| compound | symmetry | theory | remark | result |
|---|---|---|---|---|
| Ni2Sb2Se5 | Cm, #8 | r²SCAN+rVV10 | - | largest atomic moment 1.27 μB; magnetisation 0.00 T |
| SrV3NSe4 | Cmc21, #36 | r2SCAN | the magnetic order is undecided | largest atomic moment 1.62 μB; magnetisation 0.04 T; size of the spin polarisation at Fermi level 35 %; lead of parallel spins over the best other order -90 meV per magnetic atom |